Calculated properties

formula; case; theory; remark; net molecular charge (Bader) [e]; molecular bond length d [angstrom]; max. atomic displ. (host atoms) [angstrom]; deformation energy of the glass [eV]
amorphous Si4O5N2; one N2 molecule, at one cell's bottleneck, in a ring of 6 Si, 3 N and 3 O atoms, centred 1.89 Å from the nearest atom of the undisturbed glass, closest contact N to O 2.50 Å, at the transition state; r2SCAN+rVV10; a learned potential made the glass; -0.07; 1.111; 0.64; 0.49
a-SiN:H with 20 at.% H (Si44N62H26 model); one N2 molecule, at one cell's bottleneck, in a ring of 8 Si and 8 N atoms, centred 1.37 Å from the nearest atom of the undisturbed glass, closest contact N to H 2.02 Å, at the transition state; r2SCAN+rVV10; "the glass is a bond-switching model; for the intact gas, which may also react with the glass"; -0.14; 1.120; 0.86; 0.63
phosphosilicate glass (P/Si molar ratio 0.125, simulated as Si32P4O74); one Cl2 molecule, diffusion-path bottleneck for a single cell, surrounding ring of 9 Si, 1 P and 10 O, nearest atom of the undisturbed glass 1.9 Å from the centre, closest gas–glass pair Cl–O at 2.76 Å, evaluated at the transition state; r2SCAN+rVV10; the glass is a bond-switching model; 0.00; 1.983; 0.77; 0.88
fluorosilicate glass (SiOF) with 7% F (modelled as Si36F8O68); one Cl2 molecule, at one cell's bottleneck, in a ring of 8 Si and 8 O atoms, centred 2.44 Å from the nearest atom of the undisturbed glass, closest contact Cl to O 2.84 Å, at the transition state; r2SCAN+rVV10; the glass is a bond-switching model; 0.00; 1.974; 0.53; 0.59